Computed values

Task: estimate the DFT-r2SCAN result for B on Ga's site next to P on N's site in wurtzite GaN [P63mc] (charge 0, Cs symmetry, local vibrational mode: the 3rd highest of 7, mostly of atoms other than the defect's B, in a phonon gap).
Answer: share of the mode's kinetic energy (on a P 1.96 Å from the defect's B) 0.57, share of the mode's kinetic energy (on an N 1.64 Å from the defect's B, the higher in share of 2 such) 0.08, share of the mode's kinetic energy (on an N 1.65 Å from the defect's B) 0.07, share of the mode's kinetic energy (on a nearby Ga, the higher in share of 2 such) 0.07, share of the mode's kinetic energy (on a nearby Ga, the lower in share of 2 such) 0.07 and share of the mode's kinetic energy (on an N 1.64 Å from the defect's B, the lower in share of 2 such) 0.05

Task: estimate the DFT-r2SCAN result for the H–Si complex (H$_\text{i}$–Si$_\text{La}$) in hexagonal La$_2$O$_3$ (charge 0, Cs symmetry, local vibrational mode: the 5th highest of 7).
Answer: share of the mode's kinetic energy (on an O 1.65 Å from the defect's Si, the highest in share of 3 such) 0.27, share of the mode's kinetic energy (on an O 1.65 Å from the defect's Si, the 2nd highest in share of 3 such) 0.27, share of the mode's kinetic energy (on the defect's H) 0.21, share of the mode's kinetic energy (on an O 1.65 Å from the defect's Si, the 3rd highest in share of 3 such) 0.11, share of the mode's kinetic energy (on an O 1.68 Å from the defect's Si) 0.07 and share of the mode's kinetic energy (on the defect's Si) 0.05

Task: estimate the DFT-r2SCAN result for the B–Al complex (BC–AlSi) in 4H-SiC [P6$_3$mc, #186] (4H polytype, charge +4, C3v symmetry, local vibrational mode: the highest of 2, mostly of atoms other than the defect's B, 2-fold degenerate, in a phonon gap).
Answer: share of the mode's kinetic energy (on a C 1.78 Å from the defect's B) 0.17, share of the mode's kinetic energy (on a C 1.77 Å from the defect's B) 0.13, share of the mode's kinetic energy (on a C 1.76 Å from the defect's B) 0.12, share of the mode's kinetic energy (on a nearby C, the highest in share of 4 such) 0.07, share of the mode's kinetic energy (on a nearby C, the 2nd highest in share of 4 such) 0.06 and share of the mode's kinetic energy (on a nearby C, the 3rd highest in share of 4 such) 0.05

Task: estimate the DFT-r2SCAN result for the F–Si complex (F$_\text{i}$–Si$_\text{Ge}$) in diamond-cubic Ge (at the measured lattice, charge +1, C1 symmetry, local vibrational mode: the 2nd highest of 4, an asymmetric Ge-Si-Ge stretch).
Answer: share of the mode's kinetic energy (on the defect's Si) 0.80, share of the mode's kinetic energy (on a Ge 2.37 Å from the defect's Si, the higher in share of 2 such) 0.12, share of the mode's kinetic energy (on a Ge 2.37 Å from the defect's Si, the lower in share of 2 such) 0.05 and angle of the motion from a ⟨111⟩ direction (for the defect's Si) 19 degrees

Q: What does DFT-r2SCAN give for interstitial Li in beta-Ga2O3 [C2/m] (charge +1, Cs symmetry, local vibrational mode: the only one, mainly a stretch of O-Li)?
A: The share of the mode's kinetic energy (on the defect's Li) is 0.77 and the share of the mode's kinetic energy (on an O 1.74 Å from the defect's Li) is 0.14.

Q: What does DFT-r2SCAN give for Be on In's site next to P on In's site in zinc-blende InP [F-43m] (charge 0, Cs symmetry, local vibrational mode: the 10th highest of 13 found about its light atoms, in a phonon gap) (remark: further local modes may be missing)?
A: The share of the mode's kinetic energy (on a P 2.24 Å from the defect's Be, the higher in share of 2 such) is 0.27, the share of the mode's kinetic energy (on a P 2.24 Å from the defect's Be, the lower in share of 2 such) is 0.24, the share of the mode's kinetic energy (on the defect's Be) is 0.12, the share of the mode's kinetic energy (on a P 2.31 Å from the defect's P) is 0.09, the share of the mode's kinetic energy (on a nearby In) is 0.03 and the share of the mode's kinetic energy (on a P 2.27 Å from the defect's Be) is 0.02.

Q: What does DFT-r2SCAN give for B on Si's site next to a vacancy of O in HfSiO4 [I41/amd] (charge +1, Cs symmetry, local vibrational mode: the 3rd highest of 3, in a phonon gap)?
A: The share of the mode's kinetic energy (on the defect's B) is 0.72, the share of the mode's kinetic energy (on an O 1.39 Å from the defect's B, the highest in share of 3 such) is 0.10, the share of the mode's kinetic energy (on an O 1.39 Å from the defect's B, the 2nd highest in share of 3 such) is 0.07, the share of the mode's kinetic energy (on an O 1.39 Å from the defect's B, the 3rd highest in share of 3 such) is 0.07 and the angle of the motion from the c axis (for the defect's B) is 66 degrees.

Q: What does DFT-r2SCAN give for Zr on Al's site next to interstitial N in wurtzite AlN [P63mc] (charge -2, Cs symmetry, local vibrational mode: the 2nd highest of 3, mostly of atoms other than the defect's N)?
A: The share of the mode's kinetic energy (on an N 2.31 Å from the defect's N, the higher in share of 2 such) is 0.70, the share of the mode's kinetic energy (on a nearby Al) is 0.11, the share of the mode's kinetic energy (on the defect's N) is 0.09 and the share of the mode's kinetic energy (on an N 2.31 Å from the defect's N, the lower in share of 2 such) is 0.05.

Task: estimate the DFT-r2SCAN result for the vacancy–Si complex (VO–SiY) in cubic Y$_2$O$_3$ [Ia-3, #206] (charge +3, C1 symmetry, local vibrational mode: the 2nd highest of 4).
Answer: share of the mode's kinetic energy (on the defect's Si) 0.43, share of the mode's kinetic energy (on an O 1.67 Å from the defect's Si, the higher in share of 2 such) 0.20, share of the mode's kinetic energy (on an O 1.67 Å from the defect's Si, the lower in share of 2 such) 0.18, share of the mode's kinetic energy (on an O 1.68 Å from the defect's Si) 0.14 and angle of the motion from a ⟨100⟩ direction (for the defect's Si) 22 degrees

Q: What does DFT-r2SCAN give for Be on Ga's site next to N on As's site in zinc-blende GaAs [F-43m] (charge -1, C3v symmetry, local vibrational mode: the 4th highest of 4, 2-fold degenerate)?
A: The share of the mode's kinetic energy (on the defect's Be) is 0.71 and the share of the mode's kinetic energy (on the defect's N) is 0.19.

Task: estimate the DFT-r2SCAN result for C on O's site next to Ga on Al's site in alpha-Al2O3 [R-3c] (charge +3, C1 symmetry, local vibrational mode: the highest of 2).
Answer: share of the mode's kinetic energy (on the defect's C) 0.65, share of the mode's kinetic energy (on an O 1.41 Å from the defect's C) 0.24, share of the mode's kinetic energy (on an O 1.43 Å from the defect's C) 0.07 and angle of the motion from the c axis (for the defect's C) 22 degrees

Q: What does DFT-r2SCAN give for the vacancy–F complex (VCd–FTe) in zinc-blende CdTe (charge +1, Cs symmetry, local vibrational mode: the highest of 2 found about its light atoms, an asymmetric Cd-F-Cd stretch) (remark: the structure may be metastable in r2SCAN)?
A: The share of the mode's kinetic energy (on the defect's F) is 0.94, the share of the mode's kinetic energy (on a Cd 2.19 Å from the defect's F, the higher in share of 2 such) is 0.03, the share of the mode's kinetic energy (on a Cd 2.19 Å from the defect's F, the lower in share of 2 such) is 0.03 and the angle of the motion from a ⟨110⟩ direction (for the defect's F) is 0 degrees.

Task: estimate the DFT-r2SCAN result for the H–F complex (H$_\text{i}$–F$_\text{O}$) in ferroelectric orthorhombic HfO$_2$ (charge -2, at a 3-fold site of O, C1 symmetry, local vibrational mode: the 3rd highest of 3).
Answer: share of the mode's kinetic energy (on the defect's H) 0.78, share of the mode's kinetic energy (on an O 2.34 Å from the defect's H) 0.07 and share of the mode's kinetic energy (on an O 2.10 Å from the defect's H) 0.04

Q: What does DFT-r2SCAN give for Si replacing Ge (SiGe) in quartz-type GeO$_2$ (charge 0, C2 symmetry, local vibrational mode: the 5th highest of 10, in a phonon gap)?
A: The share of the mode's kinetic energy (on the defect's Si) is 0.34, the share of the mode's kinetic energy (on an O 1.62 Å from the defect's Si, the higher in share of 2 such) is 0.16, the share of the mode's kinetic energy (on an O 1.62 Å from the defect's Si, the lower in share of 2 such) is 0.15, the share of the mode's kinetic energy (on an O 1.63 Å from the defect's Si, the higher in share of 2 such) is 0.10, the share of the mode's kinetic energy (on an O 1.63 Å from the defect's Si, the lower in share of 2 such) is 0.07 and the share of the mode's kinetic energy (on a nearby Ge, the highest in share of 4 such) is 0.04.

Q: What does DFT-r2SCAN give for the H–Ta complex (H$_\text{i}$–Ta$_\text{W}$) in tungstenite (WS$_2$) [P6$_3$/mmc, #194] (2H polytype, at the measured lattice, charge 0, C2v symmetry, local vibrational mode: the highest of 4)?
A: The share of the mode's kinetic energy (on the defect's H) is 1 and the angle of the motion from the c axis (for the defect's H) is 90 degrees.

Q: What does DFT-r2SCAN give for S on O's site next to a vacancy of Si in alpha-quartz SiO2 [P3221] (charge 0, C1 symmetry, local vibrational mode: the highest of 2, mostly of atoms other than the defect's S, in a phonon gap) (remark: the defect's name may not fit its relaxed structure)?
A: The share of the mode's kinetic energy (on a nearby O, the higher in share of 2 such) is 0.30, the share of the mode's kinetic energy (on an O 1.61 Å from the defect's S, the higher in share of 2 such) is 0.18, the share of the mode's kinetic energy (on a nearby Si) is 0.14, the share of the mode's kinetic energy (on an O 1.61 Å from the defect's S, the lower in share of 2 such) is 0.13, the share of the mode's kinetic energy (on the defect's S) is 0.04 and the share of the mode's kinetic energy (on a nearby O, the lower in share of 2 such) is 0.02.

Task: estimate the DFT-r2SCAN result for the F–C complex (FS–CS) in molybdenite (MoS$_2$) [P6$_3$/mmc, #194] (2H polytype, at the measured lattice, charge 0, C3v symmetry, local vibrational mode: the highest of 2).
Answer: share of the mode's kinetic energy (on the defect's C) 0.85, share of the mode's kinetic energy (on the defect's F) 0.10, share of the mode's kinetic energy (on a Mo 2.00 Å from the defect's C) 0.02 and angle of the motion from the c axis (for the defect's C) 2 degrees

Q: What does DFT-r2SCAN give for F on O's site next to interstitial H in ZrSiO4 [I41/amd] (charge 0, C1 symmetry, local vibrational mode: the 3rd highest of 4, in a phonon gap)?
A: The share of the mode's kinetic energy (on a nearby O, the higher in share of 2 such) is 0.24, the share of the mode's kinetic energy (on a Si 1.46 Å from the defect's H) is 0.22, the share of the mode's kinetic energy (on the defect's H) is 0.17 and the share of the mode's kinetic energy (on a nearby O, the lower in share of 2 such) is 0.10.

Q: What does DFT-r2SCAN give for the H–La complex (H$_\text{i}$–La$_\text{Ca}$) in cubic CaF$_2$ (charge 0, C4v symmetry, local vibrational mode: the highest of 2, mainly a stretch of La-H)?
A: The share of the mode's kinetic energy (on the defect's H) is 0.97 and the angle of the motion from a ⟨100⟩ direction (for the defect's H) is 2 degrees.

Task: estimate the DFT-r2SCAN result for C replacing O (CO) in rock-salt MgO (charge +4, C3v symmetry, local vibrational mode: the highest of 2).
Answer: share of the mode's kinetic energy (on the defect's C) 0.73, share of the mode's kinetic energy (on an O 1.47 Å from the defect's C, the highest in share of 3 such) 0.08, share of the mode's kinetic energy (on an O 1.47 Å from the defect's C, the 2nd highest in share of 3 such) 0.07, share of the mode's kinetic energy (on an O 1.47 Å from the defect's C, the 3rd highest in share of 3 such) 0.07 and angle of the motion from a ⟨111⟩ direction (for the defect's C) 1 degrees

Task: estimate the DFT-r2SCAN result for a vacancy of P next to interstitial H in zinc-blende GaP [F-43m] (charge +2, C3v symmetry, local vibrational mode: the highest of 2, mainly a stretch of Ga-H).
Answer: share of the mode's kinetic energy (on the defect's H) 0.99 and angle of the motion from a ⟨111⟩ direction (for the defect's H) 0 degrees

Q: What does DFT-r2SCAN give for the P–B complex (PGe–BGe) in zinc-blende SiGe (an ordered alloy, charge 0, Cs symmetry, local vibrational mode: the 2nd highest of 10)?
A: The share of the mode's kinetic energy (on the defect's B) is 0.80, the share of the mode's kinetic energy (on a Si 2.10 Å from the defect's B, the highest in share of 3 such) is 0.08, the share of the mode's kinetic energy (on a Si 2.10 Å from the defect's B, the 2nd highest in share of 3 such) is 0.05, the share of the mode's kinetic energy (on a Si 2.10 Å from the defect's B, the 3rd highest in share of 3 such) is 0.05 and the angle of the motion from a ⟨100⟩ direction (for the defect's B) is 17 degrees.

Q: What does DFT-r2SCAN give for B on N's site next to N on B's site in h-BN [P63/mmc] (at the measured lattice, charge 0, C1 but nearly Cs symmetry, local vibrational mode: the only one, shared by the defect's B and N)?
A: The share of the mode's kinetic energy (on the defect's B) is 0.50, the share of the mode's kinetic energy (on the defect's N) is 0.42 and the angle of the motion from the c axis (for the defect's B) is 89 degrees.